{"formula": "Au3Cu2Sn", "sg": "R32", "xc": "optB86b-vdW", "E_form [eV per atom]": 0.04}
{"formula": "RuNb2Ta", "sg": "F-43m", "case": "on the lattice of TaV2Ru", "xc": "r2SCAN", "mean nearest-neighbour distance [Å]": 2.653, "mean distance d_avg of the 8 nearest atoms from the Nb site [Å]": 2.653}